{"formula": "C₅Ta₂V₂W", "sg": "R3m, rhombohedral", "xc": "r2SCAN meta-GGA", "lattice parameter along the a axis [angstrom]": 3.068, "cell length c [angstrom]": 37.31}
{"formula": "GeSi6C", "sg": "Amm2", "xc": "r2SCAN meta-GGA", "lattice parameter along the a axis [angstrom]": 3.668, "b lattice parameter [angstrom]": 7.400, "cell length c [angstrom]": 10.44}
{"formula": "Ba₅BiGe₂", "sg": "Fmmm, orthorhombic", "case": "Al at the Ge position (Al_Ge), 1 in 8", "xc": "r2SCAN meta-GGA", "lattice parameter along the a axis [angstrom]": 12.59, "b lattice parameter [angstrom]": 12.57, "cell length c [angstrom]": 16.38, "mean dopant–nearest-neighbour distance [angstrom]": 2.725, "ΔV_atom/V_atom [%]": 0.746}
{"formula": "LuSb2O4Cl", "sg": "P4/mmm", "xc": "r2SCAN meta-GGA", "lattice parameter along the a axis [angstrom]": 3.745, "cell length c [angstrom]": 8.754}
{"formula": "K₂PbSeTe", "sg": "P1̄, triclinic", "case": "Sn at the Pb position (Sn_Pb), 1 in 6", "xc": "HSE06 hybrid DFT", "lattice parameter along the a axis [angstrom]": 9.428, "b lattice parameter [angstrom]": 4.564, "cell length c [angstrom]": 9.905, "mean dopant–nearest-neighbour distance [angstrom]": 2.582, "ΔV_atom/V_atom [%]": -0.738}
{"formula": "CuBS2", "sg": "I-42d", "case": "Se substituting for Cu, 1 in 8", "xc": "r2SCAN meta-GGA", "lattice parameter along the a axis [angstrom]": 5.103, "cell length c [angstrom]": 8.918, "mean dopant-site bond length (CN = 4) [angstrom]": 2.493, "ΔV_atom/V_atom [%]": 3.188}
{"formula": "Cd₆MgTe₇", "sg": "Cm, monoclinic", "case": "Zn at the Cd position (Zn_Cd) (site 3 of 3), 1 in 12", "xc": "r2SCAN meta-GGA", "lattice parameter along the a axis [angstrom]": 7.973, "b lattice parameter [angstrom]": 32.25, "cell length c [angstrom]": 4.608, "mean dopant-site bond length (CN = 4) [angstrom]": 2.679, "ΔV_atom/V_atom [%]": -1.455}
{"formula": "CuGdGe", "sg": "P6₃/mmc, hexagonal", "case": "Sn at the Ge position (Sn_Ge), 1 in 8", "xc": "DFT (PBEsol)", "lattice parameter along the a axis [angstrom]": 4.225, "cell length c [angstrom]": 7.477, "mean dopant-site bond length (CN = 3) [angstrom]": 2.529, "ΔV_atom/V_atom [%]": 1.821}
{"formula": "L12 CrPt3", "sg": "Pm-3m", "case": "Zr substituting for Cr, 1 in 8", "xc": "r2SCAN meta-GGA", "lattice parameter along the a axis [angstrom]": 3.914, "mean dopant-site bond length (CN = 12) [angstrom]": 2.788, "ΔV_atom/V_atom [%]": 1.565}
{"formula": "Ge₂Ti₂W", "sg": "P4/mbm, tetragonal", "xc": "r2SCAN meta-GGA", "lattice parameter along the a axis [angstrom]": 6.636, "cell length c [angstrom]": 3.515, "theoretical density [g/cm³]": 9.116, "average nearest-neighbor distance [angstrom]": 2.533, "minimum interatomic distance [angstrom]": 2.487}
{"formula": "zinc-blende GaAs", "sg": "F-43m", "xc": "r2SCAN meta-GGA", "lattice parameter along the a axis [angstrom]": 5.668, "expt.": "a = 5.654 Å (zinc blende, 300 K)"}
{"formula": "HfSi₈TiZr₂", "sg": "Amm2, orthorhombic", "case": "Ta at the Zr position (Ta_Zr), 1 in 8", "xc": "r2SCAN meta-GGA", "lattice parameter along the a axis [angstrom]": 7.266, "b lattice parameter [angstrom]": 3.631, "cell length c [angstrom]": 14.42, "mean dopant-site bond length (CN = 10) [angstrom]": 2.767, "ΔV_atom/V_atom [%]": -0.918}
{"formula": "ZrSn4S4Se6", "sg": "P3m1", "case": "Sb substituting for Se (site 4 of 6), 1 in 18", "xc": "r²SCAN+D3(BJ)", "lattice parameter along the a axis [angstrom]": 3.756, "cell length c [angstrom]": 30.72, "mean dopant-site bond length (CN = 3) [angstrom]": 2.903, "ΔV_atom/V_atom [%]": 0.726}
{"formula": "B1 titanium monocarbide", "case": "Cu at the Ti position (Cu_Ti), 1 in 16", "xc": "r2SCAN meta-GGA", "lattice parameter along the a axis [angstrom]": 4.325, "mean dopant-site bond length (CN = 6) [angstrom]": 2.195, "ΔV_atom/V_atom [%]": -0.185}
{"formula": "stannite Cu₂ZnGeTe₄", "case": "boron substituting for copper, 1 out of 8", "xc": "r2SCAN meta-GGA", "lattice parameter along the a axis [angstrom]": 6.031, "cell length c [angstrom]": 11.97, "mean dopant-site bond length (CN = 4) [angstrom]": 2.347, "ΔV_atom/V_atom [%]": -0.043}
{"formula": "As₃CS₃Sc₈", "sg": "R3̄m, rhombohedral", "xc": "r2SCAN meta-GGA", "lattice parameter along the a axis [angstrom]": 7.424, "cell length c [angstrom]": 18.42}
{"formula": "AlCoIrTi", "sg": "P4mm, tetragonal", "xc": "r2SCAN meta-GGA", "lattice parameter along the a axis [angstrom]": 3.017, "cell length c [angstrom]": 5.799, "theoretical density [g/cm³]": 10.25, "average nearest-neighbor distance [angstrom]": 2.547, "minimum interatomic distance [angstrom]": 2.515}
{"formula": "silver(I) chloride", "sg": "P4₂/mnm, tetragonal", "xc": "DFT (PBEsol)", "lattice parameter along the a axis [angstrom]": 7.057, "cell length c [angstrom]": 4.279, "theoretical density [g/cm³]": 4.467, "average nearest-neighbor distance [angstrom]": 2.506, "minimum interatomic distance [angstrom]": 2.506, "expt.": "AgCl (chlorargyrite, Fm-3m): density = 5.571 g/cm³ (X-ray)"}
{"formula": "PdTa", "sg": "P4/nmm, tetragonal", "case": "Zr at the Ta position (Zr_Ta), 1 in 16", "xc": "r2SCAN meta-GGA", "lattice parameter along the a axis [angstrom]": 3.292, "cell length c [angstrom]": 6.094, "mean dopant-site bond length (CN = 14) [angstrom]": 3.008, "ΔV_atom/V_atom [%]": 0.732}
{"formula": "Cs2KVCl6", "sg": "Fm-3m", "xc": "DFT (PBEsol)", "lattice parameter along the a axis [angstrom]": 10.59}
{"formula": "La₃O₃Sb", "sg": "P1̄, triclinic", "xc": "r2SCAN meta-GGA", "lattice parameter along the a axis [angstrom]": 4.126, "b lattice parameter [angstrom]": 7.246, "cell length c [angstrom]": 11.10}
{"formula": "Y8PtP3Te4", "sg": "R-3m", "case": "Cl substituting for Te (site 1 of 2), 6.25% Cl", "xc": "r2SCAN meta-GGA", "lattice parameter along the a axis [angstrom]": 8.318, "cell length c [angstrom]": 21.06, "mean dopant-site bond length (CN = 6) [angstrom]": 3.186, "ΔV_atom/V_atom [%]": -0.276}
{"formula": "HfSeTe", "sg": "Cm, monoclinic", "case": "Sb at the Te position (Sb_Te) (site 4 of 5), 1 in 10", "xc": "r²SCAN+D3(BJ)", "lattice parameter along the a axis [angstrom]": 33.31, "b lattice parameter [angstrom]": 3.837, "cell length c [angstrom]": 6.576, "mean dopant-site bond length (CN = 3) [angstrom]": 2.903, "ΔV_atom/V_atom [%]": -0.944}
{"formula": "Pb4Hf3TiO12", "sg": "Pm", "case": "Sb substituting for Pb (site 3 of 3), 1 in 8", "xc": "HSE06 hybrid DFT", "lattice parameter along the a axis [angstrom]": 4.143, "b lattice parameter [angstrom]": 11.62, "cell length c [angstrom]": 5.882, "mean dopant-site bond length (CN = 3) [angstrom]": 2.009, "ΔV_atom/V_atom [%]": 1.359}